Compound & Case & Theory & Remark & Result \\
\hline
clean surface of HfO2 in the amorphous phase & O atom (bonded to H and C, and to Hf of the surface; donating an H bond to O) of intact adsorbed MeOH, areal coverage of 0.84 per square nanometer & PBEsol ΔSCF on r2SCAN+rVV10 geometries & its lab check passed, but had no case like this; one small patch, and a learned potential made the glass; at best metastable, as a reacted form is lower & BE(O 1s) relative to E_vac of the surface prior to adsorption (single-line experimental calibration) 538.90 eV; binding energy offset of the oxygen 1s photoemission peak from the substrate's own peak 3.13 eV \\
a-SiO2 terminated by OSi(CH3)3 (2.1 nm⁻²) and OH (2.1 nm⁻²) & O atom (in C2HF3O2; bonded to C, and to Si of the surface) of reacted CF3COOH (turned into C3H4F3O2 (with CH3 from the slab, on Si)), areal coverage of 0.69 per square nanometer & r2SCAN ΔSCF on r2SCAN+rVV10 geometries & its lab check passed, but had no case like this; one small patch, and a learned potential made the glass; the surface is metastable, as it has a lower form; other products may be lower & BE(O 1s) relative to E_vac of the surface prior to adsorption (single-line experimental calibration) 537.09 eV; binding energy offset of the oxygen 1s photoemission peak from the substrate's own peak -0.49 eV; initial-state contribution to the O 1s core-level shift relative to the substrate peak -0.58 eV; final-state contribution to the O 1s core-level shift relative to the substrate peak 0.09 eV \\